Computed values

a mean-field microkinetic model on rev-vdW-DF2 (worse than guessing on published processes) predicts that thermal ALD of NbSi2 on Si-terminated NbSi2(10-12) from NbCp(CO)4, then Si2H6 (doses: 10 Pa for 2 s then 100 Pa for 10 s, with 5 s purges) (remark: this model missed its lab check; the model has no sink for the precursor's carbon, so any that stays limits growth; saturation is unsure, as dense layers rebuild the surface; no growth of NbSi2, with solid SiC favoured; that may be false, as this functional puts deposition too far uphill) has a net Nb growth per cycle at 400 °C of 0.00 atoms/nm² and a net Si growth per cycle at 400 °C of 0.00 atoms/nm².